Computed values

freestanding (001)-oriented monoclinic Hf0.5Zr0.5O2 (P21/c) thin film with a thickness of 6 cation layers, alternate Hf and Zr planes, 2×1 cell, no passivation, 2 Dy for Hf and 1 V_O per 53 Å² of cell area, dopants in the innermost layers by LDA on r2SCAN+rVV10 geometries (remark: not checked against measurements) -> incorporation energy per Dy dopant from C-type Dy2O3, with monoclinic HfO2 as by-product 0.513 eV per Dy